HfTa2W3 (space group P-3m1) by rev-vdW-DF2 (remark: doubtful: it includes the strain energy of another functional's geometry) → ΔHf 0.0 eV/atom
ZrTi3Mo6Cr2 (space group R3m) by AM05 (remark: doubtful: it includes the strain energy of another functional's geometry) → ΔHf 0.0 eV/atom
MgHgTeSe (space group Cm) by SevenNet-0 (machine-learned potential) → ΔHf -0.6 eV/atom
ordered GaAs₀.₈Sb₀.₂ (space group I4̄m2) by r2SCAN+D3(BJ)-ATM → ΔHf -0.4 eV/atom
SrZn2Bi2 (space group P-3m1) by DFT-LDA → ΔHf -0.3 eV/atom
Sr2Cd4AlInSi2 (space group C2) by DFT-LDA (remark: doubtful: it includes the strain energy of another functional's geometry) → ΔHf -0.3 eV/atom
Ba2CuZnSn2 (space group P-6m2) by LDA+SOC (remark: doubtful: it includes the strain energy of another functional's geometry) → ΔHf -0.4 eV/atom
Sr₂OsGa (space group R3m) by r2SCAN+SOC → ΔHf -0.1 eV/atom